Formula	Symmetry	Case	Theory	Remark	Result
iridium (Ir)	Fm3̄m, #225	sheared along [112̄] on the (111) plane with hydrostatic pressure held at 8 GPa, remaining stresses relaxed, stress and strain referenced to the hydrostatically compressed crystal	r2SCAN meta-GGA	past the first instability in r2SCAN	lowest phonon frequency at 12.2% shear strain (small-supercell wavevectors, translational modes excluded, negative if imaginary) -1.28 THz
gallium monoarsenide (GaAs)	F4̄3m, #216	fully relaxed (111)[1̄1̄2] shear deformation	r2SCAN meta-GGA	-	lowest phonon frequency at 28% shear strain (small-supercell wavevectors, translational modes excluded, negative if imaginary) 1.34 THz
elemental rhodium (Rh)	Fm3̄m, #225	one-dimensional strain normal to (100), laterally clamped	r2SCAN meta-GGA	run without spin, though a magnetic state lies lower at the highest stress; past the first instability in r2SCAN	minimum phonon frequency over q-points commensurate with a small supercell at a tensile strain of 12% (excluding acoustic modes at Γ, imaginary given as negative) -0.97 THz; minimum phonon frequency over q-points commensurate with a small supercell at a tensile strain of 18% (excluding acoustic modes at Γ, imaginary given as negative) -3.29 THz
Mo	Im-3m	in shear on (123) along [11-1], other stresses relaxed	r2SCAN meta-GGA	-	lowest phonon frequency at 21% shear strain (small-supercell wavevectors, translational modes excluded, negative if imaginary) 3.07 THz